BEEF-vdW, on RPBE's structures gives the (112) surface of YNiAl4 [Cmcm] an energy of adsorption E_ad of chlorine at the BEEF-vdW level of -2.11 eV.